Crystal  Space group  Functional  Result
intermetallic CaRhPtGa2  P4/nmm  PBEsol  Hill shear modulus 28.93 GPa; VRH-averaged elastic modulus E 80.19 GPa; c11 150.1 GPa; c12 87.38 GPa; c13 107.0 GPa; c33 159.2 GPa
Mg4Ba4SiGe3  Pm  PBEsol  Hill shear modulus 24.31 GPa; VRH-averaged elastic modulus E 59.92 GPa; ω_max(Γ) of the simulation cell 248.6 cm^-1; ΔE_mix vs. Pnma BaMgSi and Pnma BaMgGe 0.12 meV atom⁻¹; isotropic Poisson ratio (VRH) 0.232; longitudinal sound speed in the polycrystalline material 3.931 km s⁻¹
intermetallic TiIr2Al8  Immm  PBEsol  Hill shear modulus 85.13 GPa; VRH-averaged elastic modulus E 212.0 GPa; isotropic Poisson ratio (VRH) 0.245
tantalum tungsten molybdenum nitride Ta2WMo3N4  P4mm  MACE-MPA-0 (machine-learned potential)  Hill shear modulus 90.88 GPa; VRH-averaged elastic modulus E 248.5 GPa; c11 539.9 GPa; c12 363.4 GPa; c13 215.2 GPa; c33 325.9 GPa
zinc cadmium sulfide Zn3Cd5S8  Pm  Stillinger-Weber (force field)  Hill shear modulus 35.01 GPa; VRH-averaged elastic modulus E 89.56 GPa; ω_max(Γ) of the simulation cell 442.6 cm^-1; ΔE_mix vs. R3m CdS and R3m ZnS 18.66 meV atom⁻¹; isotropic Poisson ratio (VRH) 0.279; longitudinal sound speed in the polycrystalline material 4.976 km s⁻¹
lithium ruthenium oxide LiRuO3  Pnma  MACE-MPA-0 (machine-learned potential)  Hill shear modulus 69.39 GPa; VRH-averaged elastic modulus E 177.4 GPa; isotropic Poisson ratio (VRH) 0.278; longitudinal sound speed in the polycrystalline material 6.549 km s⁻¹; S-wave velocity of the polycrystalline material 3.629 km s⁻¹; Debye temperature derived from elastic moduli 561.8 K
intermetallic Ta12SnAu3  Fm-3  PET-MAD-S 1.6 (machine-learned potential)  Hill shear modulus 59.71 GPa; VRH-averaged elastic modulus E 160.3 GPa; ω_max(Γ) of the simulation cell 230.7 cm^-1; ΔE_mix vs. Pm-3n Ta3Sn and Pm-3n Ta3Au 12.06 meV atom⁻¹; isotropic Poisson ratio (VRH) 0.343; longitudinal sound speed in the polycrystalline material 3.853 km s⁻¹
intermetallic Ta5W4Pd  P4/mmm  EAM (force field)  Hill shear modulus 89.74 GPa; VRH-averaged elastic modulus E 237.6 GPa; c11 315.8 GPa; c12 177.7 GPa; c13 182.7 GPa; c33 305.2 GPa